DFT results

DFT-PBEsol run on PdTl2F6 (Fm-3m), Sn substituting for Tl, 1 in 8 finished: lattice constant a = 8.541 Å, change in volume per atom = 0.342 %
DFT-r2SCAN run on Li3BiO4 (Fmmm) finished: lattice constant a = 6.109 Å, lattice constant b = 6.111 Å, lattice constant c = 8.474 Å, density = 6.169 g/cm³, mean distance to the nearest neighbour = 2.083 Å, mean distance from Li to its 6 nearest neighbours = 2.160 Å
DFT-PBEsol run on Sn3Ge5Se3Te5 (Pm) finished: lattice constant a = 8.604 Å, lattice constant b = 4.170 Å, lattice constant c = 12.03 Å
DFT-r2SCAN run on NbNiB (P-62m) finished: lattice constant a = 5.889 Å, lattice constant c = 3.294 Å
DFT-r2SCAN run on MoRu2Ni (P4/mmm), Co_Ru center, 1 out of 16 finished: lattice constant a = 3.797 Å, lattice constant c = 3.648 Å, mean distance from the doped site to its 12 nearest neighbours = 2.637 Å, change in volume per atom = -0.572 %
DFT-r2SCAN run on MgZn3Se3Te (P3m1), I_Te center, 1 out of 4 finished: lattice constant a = 4.171 Å, lattice constant c = 13.60 Å, mean distance from the doped site to its 4 nearest neighbours = 2.862 Å, change in volume per atom = 2.085 %
DFT-r2SCAN run on La2Ni3ZnSi4 (C222) finished: lattice constant a = 5.794 Å, lattice constant b = 5.810 Å, lattice constant c = 9.825 Å
DFT-r2SCAN run on BaW4O12 (Im-3m), P_O center, 1 out of 24 finished: lattice constant a = 7.771 Å, mean distance from the doped site to its 2 nearest neighbours = 2.340 Å, change in volume per atom = 1.893 %
DFT-PBEsol run on monoclinic WO3 (P21/c), Zn substituting for W (site 2 of 2), 1 in 8 finished: lattice constant a = 7.675 Å, lattice constant b = 7.576 Å, lattice constant c = 10.87 Å, mean distance from the doped site to its 6 nearest neighbours = 1.975 Å, change in volume per atom = 1.950 %
DFT-PBEsol run on Chevrel-phase NpMo6Se8, Ta_Mo center, 1 out of 12 finished: lattice constant a = 9.246 Å, lattice constant c = 11.89 Å, mean distance from the doped site to its 9 nearest neighbours = 2.680 Å, change in volume per atom = 0.406 %
DFT-r2SCAN run on B20 PtAl (P213) finished: lattice constant a = 4.879 Å; vs observed: a = 4.85 Å (cubic)
DFT-r2SCAN run on CaLa3Ti4O12 (Pm) finished: lattice constant a = 5.520 Å, lattice constant b = 7.845 Å, lattice constant c = 5.555 Å
DFT-r2SCAN run on Y3Ir7B2 (C2/m) finished: lattice constant a = 9.329 Å, lattice constant b = 5.386 Å, lattice constant c = 8.114 Å
DFT-r2SCAN run on Ba2YMoO6 (Fm-3m), La_Y center, 1 out of 4 finished: lattice constant a = 8.454 Å, mean distance from the doped site to its 6 nearest neighbours = 2.313 Å, change in volume per atom = 2.239 %
DFT-PBEsol run on Co3Pd4Ni (P-6m2), Ag_Pd center (site 2 of 2), x_Ag = 2.78% finished: lattice constant a = 2.647 Å, lattice constant c = 16.84 Å, mean distance from the doped site to its 12 nearest neighbours = 2.689 Å, change in volume per atom = 0.149 %
DFT-r2SCAN run on TaCoSi (Pnma), Al_Si center, 1 out of 8 finished: lattice constant a = 6.200 Å, lattice constant b = 3.646 Å, lattice constant c = 6.981 Å, mean distance from the doped site to its 9 nearest neighbours = 2.519 Å, change in volume per atom = 0.885 %